First-principles data

## subsurface interstitial O under the Si-terminated ZrSi2(021) surface, axes c < a < b, the most weakly bound atom of an adsorbed layer of 4.9 O atoms/nm² (3 per cell), with the others left on the surface, most stable site 2.58 to 5.16 Å deep
r²SCAN+rVV10 on rescaled rev-vdW-DF2 geometries results
remark: the same calculation in rev-vdW-DF2 missed its lab check on pure metals
energy relative to adsorbed O: 1.79 eV